Simulation summary

| crystal | case | method | remark | result |
|---|---|---|---|---|
| α-cristobalite SiO2(101) slab bearing 4.9 single silanols (≡Si-OH) per square nanometer of surface | band of the O-H stretch of hydrogen-bonded OH bonded to Si (the higher in wavenumber of 2 such; one mode per cell) at the reacting site after the step O-H* + Mo(NMe2)4 → O-Mo(NMe2)3* + HNMe2, 1.6 nm² per periodic cell | r2SCAN+rVV10 | the product may have lower forms | mean length of the bonds involved in the stretch 0.976 Å; Cartesian IFC between the bonded atoms in the bond direction 43.6 eV/Å²; length of the H···O hydrogen bond 2.04 Å |
| β-Si3N4(0001) (NH2: 6.0 nm⁻², NH: 6.0 nm⁻²) | band of the Mo-N stretch of N bonded to two C and Mo (mixed with the skeletal bend at Mo bonded to four N; the higher in wavenumber of 2 such; one mode per cell) at the reacting site after the step N-H* + Mo(NtBu)2(NMe2)2 → N-Mo(NtBu)2(NMe2)* + HNMe2, 1.5 nm² per periodic cell | rev-vdW-DF2 | the product may have lower forms | mean length of the bonds involved in the stretch 1.976 Å |
| bare Mo(110) | band of the Ti-Cl stretch of Cl bonded to Mo and Ti (one mode per cell) at the reacting site after the step TiCl3* → TiCl2* + Cl* (earlier: TiCl4 dissociates at its bond to Cl), 1.1 nm² cell | rev-vdW-DF2 | the product may have lower forms | mean length of the bonds involved in the stretch 2.325 Å |
| (2×1)-reconstructed Ge(100) surface with each dimer capped by one SH and one H and all SH on the same side of the row | band of the S-H stretch of weakly hydrogen-bonded SH bonded to Ge (one mode per cell) at the reacting site before the step S-H* + HfCl4 → S-HfCl3* + HCl, 1.3 nm² per periodic cell | rev-vdW-DF2 | - | mean length of the bonds involved in the stretch 1.365 Å |
| clean W(110) surface | band of the C-H stretch of CH3 bonded to N (the lower in wavenumber of 2 such; 2 modes per cell) at the reacting site after the step SiMe3(NMe2) → SiMe3* + NMe2*, 1.1 nm² per periodic cell | GGA-PBEsol | the product may have lower forms | mean length of the bonds involved in the stretch 1.119 Å |
| H-terminated Si(100)-(2×1) (one H per dimer atom) | band of the Hf-N stretch of N bonded to two C and Hf (mixed with the rock of CH3 bonded to N; symmetric N-C stretch of CH3 bonded to N; 2 modes per cell) at the reacting site after the step Si-H* + HfCp(NMe2)3 → Si-Hf(C5H5)(NMe2)2* + HNMe2, 1.2 nm² per periodic cell | GGA-PBEsol | the product may have lower forms | mean length of the bonds involved in the stretch 2.017 Å |
| HfO2(-111) (monoclinic, hydroxylated, terminal OH 2.3/nm², bridging OH 2.3/nm²) | band of the symmetric Ru-C stretch of CH bonded to two C and Ru (one mode per cell) at the reacting site after the step O-H* + RuCp2 → O-Ru(C5H5)* + CpH, 1.3 nm² per periodic cell | r2SCAN+rVV10 | the product may have lower forms | mean length of the bonds involved in the stretch 2.138 Å; Cartesian IFC between the bonded atoms in the bond direction 7.3 eV/Å²; participation of the named motion in the band 77 % |
| AlN(10-10) fully covered with Al–NH2 and N–H groups (one adsorbate per top-layer Al or N) | band of the symmetric N-H stretch of weakly hydrogen-bonded NH2 bonded to Al (2 modes per cell) at the reacting site after the step N-H* + N-Hf(NH2)3* → (N)2Hf(NH2)2* + NH3 (earlier: HfCl4 binds at N-H and loses Cl as HCl, then NH3 replaces the grafted group's Cl with NH2, releasing HCl (three times)), 0.9 nm² per periodic cell | rev-vdW-DF2 | the product may have lower forms | mean length of the bonds involved in the stretch 1.021 Å |